DFT results

We ran LDA on Sn2HfS3Se3 (P3m1) and found that its m_h* (harmonic average over directions) is 0.292 m_0.
We ran PET-OMat-S (machine-learned potential) on TaNbMn (Imma) and found that its shear modulus (VRH average) is 73.16 GPa, its E_Hill is 195.8 GPa, its Poisson's ratio ν_H in the Hill approximation is 0.338, its longitudinal wave velocity of the polycrystalline aggregate is 5.151 km s⁻¹, its shear sound speed (polycrystalline) is 2.547 km s⁻¹ and its Debye temperature from elastic constants is 336.8 K.